Computed values

According to HSE06-D3(BJ)//r2SCAN+rVV10, the reaction Zn(C2H5)2(g) + H* → ZnC2H5* + C2H6(g) (exchange with a surface group; the molecule's C atom bonds to the surface group's H atom, and the rest of the molecule stays on the surface) at a surface P atom on H/In$_{0.5}$Ga$_{0.5}$P(001)-(2×2) (dimers each with one H adsorbed, cell 1.28 nm²) (remark: not checked against measurements; one random arrangement of the alloy) has an adsorption energy before reaction (negative if bound) of -0.89 eV, a reaction energy (from the separated reactants to the separated products) of -1.30 eV, a reaction energy (from the separated reactants to the adsorbed products, before desorption) of -1.58 eV and a desorption energy of the gaseous product of 0.28 eV.

At the PBE0-D3(BJ)/SMD//B3LYP-D4 level, the aqueous oxidation of the Si-Si bond of Si(OH)-Si at a corner of a ten-atom cage cut from silicon and capped with H, as on a (111) face (a cluster model of silicon) by H2O2 with F⁻ (microsolvated by 3 additional waters, 1 M etchant with its components preassociated, oxidation via a stepwise route) (remark: this method missed its lab check) shows a Gibbs energy barrier at 25 °C (largest rise from the reactants or any minimum reached first) of 63.1 kJ/mol and a log10 of the Eyring rate per bond in s⁻¹ (25 °C, 1 mol/L of preassociated etchant) of 1.7.

According to RPBE//rev-vdW-DF2, SiHI$_2$/TaSi$_2$(10-12) (Si termination, N(CH$_3$)$_2$ precoverage 3.9 nm⁻²) (A = 1.53 nm²) (remark: the same calculation in rev-vdW-DF2 missed its lab check on clean surfaces; the layer rearranges into a higher form than its reference, and a lower one may exist; an adsorbed state may be short-lived) has a change in adsorption energy from the clean surface (positive if weaker) of 1.95 eV.

According to r2SCAN meta-GGA, an O monovacancy near the interface of ZnO(11-20) capped with amorphous Al$_2$O$_3$ (5.5-Å depth into ZnO relative to interface 1, bonded to 4 Zn atoms) (remark: one site in one model; a metastable level in HSE06; the same calculation in HSE06 missed its lab check) has a transition level above valence band of ZnO (+2/+1) of 0.93 eV and a transition level above valence band of ZnO (+1/0) of 0.38 eV.

According to r2SCAN meta-GGA, a Ga atom (bonded to 4 O at 1.80 to 1.89 Å) (the 2nd highest in coupling of 3 such) in amorphous oxide with a metal composition of In:Ga:Zn = 1:1:2 (sample 8, generated by quenching, no defect introduced) (remark: such values missed their lab check; a learned potential made the glass) has a quadrupole coupling C_Q of ⁷¹Ga of -9.0 MHz and a field-gradient asymmetry η of 0.79.

According to r2SCAN+rVV10 on rescaled r2SCAN geometries, the $\mathrm{B_{i}}$ defect in Ni$_2$Al$_3$ (space group P-3m1) (host Ni forced off its site and replaced there by B, exposed to 1 bar B$_2$H$_6$ + 1 bar H$_2$, compound formation suppressed) (remark: not checked against measurements; the lowest interstitial has a host atom off its site, which may take a high barrier to reach; in the undisturbed crystal it would dissolve less, bind to vacancies more strongly and perhaps move faster) has a log10 of the solubility in B atoms per host atom (100 °C) of -13.7 and a log10 of the solubility in B atoms per host atom (400 °C) of -4.8.

According to r2SCAN+rVV10 on rev-vdW-DF2 geometries, an ordered monolayer of the carboxylic acid C9H18O2 (R-COOH → RCOO* + ½ H2, R = octyl) on bare CoSi2(111), ending in a Si-Co-Si trilayer (3.28 molecules/nm², 2 per cell) (remark: this kind of calculation missed its lab check; such changes were mostly too negative) has a change in work function on coating of -2.40 eV.

According to r2SCAN+rVV10 on rev-vdW-DF2 geometries, an ordered monolayer of the thiol C11H22S (R-SH → RS* + ½ H2, R = undec-10-enyl) on pristine RuAl(110) (remark: not checked against measurements; r2SCAN+rVV10's magnetism here may be an artefact; a small difference, which magnifies errors) has a reaction energy per added molecule (on going from 3.19 to 3.99 per nm², negative if favourable) of -3.7 eV and a reaction energy per added molecule (on going from 3.99 to 5.32 per nm², negative if favourable) of -2.3 eV.

At the r2SCAN meta-GGA level, an O atom (bonded to 4 In; to 3 In without the defect; 3.81 Å from the defect) at an O vacancy (charge 0; the missing O was bonded to 4 In; nearest metals In at 1.7 Å, In at 1.9 Å, In at 2.3 Å, In at 2.4 Å and Ga at 3.5 Å) in amorphous In-Ga mixed oxide with a molar In-to-Ga ratio of 2:1 (remark: not checked against measurements; a learned potential made the glass; it may ionize in a larger cell; with the core hole its sign may differ) shows an initial-state O 1s binding-energy shift (relative to its element's mean in the defect-free film) of -0.07 eV and an initial-state O 1s binding-energy shift (relative to the same atom without the defect) of 0.34 eV.

At the HSE06 on r2SCAN geometries level, an In atom (bonded to 6 O at 2.16 to 2.23 Å) in amorphous In-Zn mixed oxide with a molar In-to-Zn ratio of 2:1 (sample 5, generated by quenching, no defect introduced) (remark: such values missed their lab check, which had only other elements; a learned potential made the glass) shows a quadrupole coupling C_Q of ¹¹⁵In of -136 MHz.

At the GGA-PBEsol level, the Σ7 (21-30)[0001] symmetric tilt grain boundary in hcp Ru (pulled along its normal at 0 K with the lateral lattice held, 54-site bicrystal 4.3 Å across at its narrowest with boundaries 12 Å apart, 450 eV cutoff, strain counted from the clean bicrystal's length, tension positive) shows a normal stress (at 0% strain) of 0.8 GPa, a normal stress (at 3% strain) of 13.9 GPa, a normal stress (at 6% strain) of 23.3 GPa, a normal stress (at 9% strain) of 29.8 GPa, a normal stress (at 12% strain) of 32.8 GPa and a normal stress (at 13.5% strain) of 32.9 GPa.

According to optB88-vdW on rev-vdW-DF2 geometries, an ordered monolayer of the alcohol C8H18O (R-OH → RO* + ½ H2, R = octyl) on bare Ag(111) surface (3.97 molecules/nm², 2 per cell) (remark: not checked against measurements) has a reaction energy per molecule (from the uncoated surface and the gas, negative if favourable) of -0.66 eV.

At the HSE06 hybrid DFT level, the $\mathrm{Ag_{Si}}$ defect in diamond cubic Si (space group Fd-3m) (charge +1, spin 1, about Cs symmetry, nucleus: Si with 4 Si at 2.35 to 2.38 Å, 6.75 Å from the atom with the most spin, mean of 2 alike) (remark: the ground state is unsure; the isotropic part lacks core polarization) shows an isotropic ²⁹Si hyperfine coupling a of -6.39 MHz and an axial ²⁹Si hyperfine coupling b (A∥ = a + 2b) of -1.60 MHz.

At the level of a mean-field microkinetic model on r2SCAN+rVV10//rev-vdW-DF2 (worse than guessing on published processes), thermal ALD Ir on Ir(100) (metal precursor Ir(MeCp)(COD), reactant gas NH$_3$) (doses: 10 Pa for 2 s then 100 Pa for 10 s, with 5 s purges, cod: 1,5-cyclooctadiene) (remark: this model missed its lab check; the model has no sink for the precursor's carbon, so any that stays limits growth; self-limited growth) shows a net Ir growth per cycle (400 °C) of 0.26 atoms/nm².

At the GGA-PBEsol level, Cu_3 on hydroxylated m-HfO$_2$(-111) (2.3 terminal and 2.3 bridging OH groups per nm²) (lowest-energy structure found, unreacted with the surface) (remark: the same calculation in r2SCAN+rVV10 missed its lab check) shows a binding energy per atom against isolated adatoms (positive if bound) of 0.98 eV and an energy to detach one atom as an isolated adatom of 0.90 eV.

At the HISS level, near-interface N vacancy in SiO$_2$/GaN(1-100) (1.7-Å depth into GaN relative to interface 1, bonded to 4 Ga atoms) (remark: one site in one model; a metastable level in HSE06; includes a wider rearrangement of the stack; the same calculation in HSE06 missed its lab check) shows a transition level above valence band of GaN (0/-1) of 3.47 eV.

At the DD-RSH-CAM level, the $\mathrm{Co_{Ti}}$ defect in Pb$_2$ZrTiO$_6$ (space group R3m) shows a distance from the Co atom to its nearest neighbour, O (charge +4) of 1.92 Å, a displacement of the Co atom from the lattice site (charge +4) of 0.26 Å, a distance from the Co atom to its nearest neighbour, O (charge +3) of 1.93 Å, a displacement of the Co atom from the lattice site (charge +3) of 0.16 Å, a distance from the Co atom to its nearest neighbour, O (charge -1) of 1.88 Å and a displacement of the Co atom from the lattice site (charge -1) of 0.06 Å.

According to r2SCAN meta-GGA, manganese at the symmetric [1-10] tilt boundary Σ3 (112) of fcc rhodium (solute coverage of 1.41 nm⁻²) (remark: this method missed its lab check; the solute's site lies off the boundary plane) has a segregation energy from its most stable site in bulk Rh (negative if bound) (most stable site) of -0.04 eV.

At the r2SCAN+rVV10//rev-vdW-DF2 level, the surface reaction SiBr$_2$N(CH$_3$)$_2$(a) → N(CH$_3$)$_2$(a) + SiBr$_2$(a) on (Sc,Si)-terminated ScSi(010) in the c < a < b axis convention (remark: the same calculation in rev-vdW-DF2 missed its lab check; only an estimate, as no saddle converged; further bonds break past the saddle) shows an activation barrier from the adsorbed reactant of 0.74 eV.

At the DFT-LDA level, polar orthorhombic (Pca21) ZrO$_2$ with Si on 3.12% of the cation sites and Ce on 3.12% of the cation sites (zero external stress, single Zr$_{30}$SiCeO$_{64}$ SQS cell, concerted ferroelectric switching by O migration across the cation layers via Pbcm) (remark: the same calculation in r2SCAN+rVV10 missed its lab check; real films switch at far lower fields) shows an intrinsic coercive field from the path's steepest slope (forward) of 16.8 MV/cm and an intrinsic coercive field from the path's steepest slope (backward) of 14.7 MV/cm.

According to PBE0-D3(BJ)/SMD//B3LYP-D4, the aqueous cleavage of the Si-Ge bond of SiF3-Ge(SiH3)3 (a cluster model of SiGe) by OH⁻ (3 further explicit waters, etchant at 1 mol/L, associative path) (remark: this method missed its lab check; rough, as its top isn't a saddle; ωB97M-V's barriers for Ge and SiGe are far above those from measured etch rates) has a Gibbs energy barrier at 25 °C (largest rise from the reactants or any minimum reached first) of 38.2 kJ/mol and a log10 of the Eyring rate per bond in s⁻¹ (25 °C, 1 mol/L of etchant) of 6.1.

At the rev-vdW-DF2 level, an ordered monolayer of the carboxylic acid C7H6O2 (R-COOH → RCOO* + ½ H2, R = phenyl) on bare Ta(110) surface (4.35 molecules/nm², 2 per cell) (remark: this kind of calculation missed its lab check; a carboxylate has bent over, and binds through its carbon too) shows a monolayer thickness (from the uncoated surface's top atom to the molecules', not counting H) of 5.9 Å.

According to r2SCAN meta-GGA, V_Zr–V_Si complex in Zr$_2$Si (space group I4/mcm) (remark: not checked against measurements; its lowest form is 2 × Si vacancy plus Si on Zr's site; uses lower magnetic states in which it wasn't relaxed) has a migration volume (along c) of 4.1 Å³ and a Vineyard attempt frequency (along c) of 18 THz.

According to HISS, the $\mathrm{Sn_{As}}$ defect in zinc-blende GaAs (total magnetic moment 1 μB for q = 0 and 0 μB for q = -1) (remark: from an extrapolated curve; such barriers missed their lab check, and real ones can be far lower) has a Marcus capture barrier (electron capture at charge 0) of 1.91 eV, a classical capture barrier from the configuration-coordinate curves (hole capture at charge -1) of 0.05 eV and a Marcus capture barrier (hole capture at charge -1) of 0.01 eV.